Simulation summary

Mn2AsP in #187 | r²SCAN | heat of formation: -0.5 eV/atom
Co3Si in P63/mmc | r²SCAN | lattice mismatch strain on Si(111) (best symmetry-preserving match): 9.5 % | area of the smallest cell lattice-matched to silicon (111) to within 2%: 231 Å² | in-plane strain for the best simple symmetry-conserving match to the silicon (111) substrate: 21.6 % | ε_misfit on Si(111) (best simple lattice match): 5.1 %
Lu2CBr in #194 | r²SCAN | magnetic moment per atom: 0.0 Bohr magnetons per atom
Ba2CuTeO6 in #139 | r²SCAN | magnetic moment per atom: 0.0 Bohr magnetons per atom
Mn2CoGe2 in #139 | r²SCAN | magnetic moment per atom: 0.0 Bohr magnetons per atom
ZrNi4Be in P6/mmm | r²SCAN | crystal density: 7.80 g/cc | energy above the lowest-energy combination of other phases: 84 meV atom⁻¹ | energy of cohesion: 5.05 eV/atom | electronic density of states at the Fermi level N(EF): 0.52 per eV per atom
Sc2CBr in #166 | r²SCAN | volume per atom: 17 A^3/atom
copper cobaltite in #141 | r²SCAN | magnetic moment per atom: 0.0 Bohr magnetons per atom
manganese(I) chloride in #221 | r2SCANh | volume per atom: 17 A^3/atom
CsMnCl4 in P4/mmm | r2SCAN+U+rVV10 | misfit strain for the best symmetry-preserving match to ZnO(0001): 1.7 % | minimal coincident interface area (MCIA) with ZnO(0001) at 2% tolerance: 24 Å² | in-plane strain for the best simple symmetry-conserving match to the nickel (001) substrate: 1.7 % | strain ε at the optimal simple lattice match with ZnO(0001): 1.7 %
SrCaF4 in #141 | r²SCAN | computed minimum direct band gap: 7.75 eV
Heusler Co2TiGe | r²SCAN | volume per atom: 12 A^3/atom
LiF in P63/mmc, partner: Li(001) | PBEsol | Wad on Li(001) (PBEsol): 0.60 J m⁻² | ratio of work of adhesion to work of cohesion for the interface with Li(001) (DFT-PBEsol): 0.62 | PBEsol interfacial energy with Li(001): 0.56 J m⁻²
lithium metahafnate in #12 | r²SCAN | volume per atom: 10 A^3/atom
La3Mn4As3O4 in #123 | r2SCAN+rVV10 | heat of formation: -2.1 eV/atom
BaLaFe2O5 in #123 | r2SCAN+U | crystal density: 6.37 g/cc | energy above the lowest-energy combination of other phases: 25 meV atom⁻¹